Calculated properties

| Compound | Symmetry | Method | Remark | Energy of formation [eV/atom] |
|---|---|---|---|---|
| Na2ScO6Br | R-3 | rVV10 | - | -1.35 |
| strontium copper silicide (Sr2CuSi) | Amm2 | DFT-PBEsol | - | -0.27 |
| Ta3CuAl2 | Pm | DFT-PBEsol | - | -0.02 |
| calcium aluminum telluride (CaAl2Te4) | Cccm | DFT (LDA) | - | -0.81 |
| titanium niobium oxide (TiNbO4) | Cmmm | DFT-HSE06 | doubtful: the run may have ended in a false, metastable or unconverged electronic or spin state | -2.88 |
| LaPtGe3 | I4mm | DFT-HSE06 | - | -0.85 |
| ordered AuInSe0.5S1.5 | Cm | WC | doubtful: it includes the strain energy of another functional's geometry | -0.33 |
| YScZnAg intermetallic | F-43m | rSCAN | - | -0.34 |
| erbium oxysulfide | P-3m1 | SevenNet-0 (machine-learned potential) | - | -3.26 |
| lanthanum nickel arsenide (LaNiAs) | P6_3/mmc | PET-OMat-S (machine-learned potential) | - | -1.08 |
| Mo2Al | P-3m1 | vdW-DF2 | - | -0.16 |
| ordered Al0.5In0.5GaS2Se | P1 | DFT (LDA) | - | -0.77 |